When a surface O atom (bonded to 2 Al, and to Al of the adsorbate; 0.2 Å above the adsorbate-free surface's top heavy atom) beside intact adsorbed AlCl3 on bare amorphous Al2O3 (coverage 0.90 per nm²) is calculated with r2SCAN+rVV10 (remark: one small patch, and a learned potential made the glass; partly dissociated, with a bond stretched by over 18%; a bond of the surface opens), the d_min(O–Al) is 1.77 Å, the d_max(O–Al) is 1.87 Å and the O–Al(ads) bond length is 1.86 Å.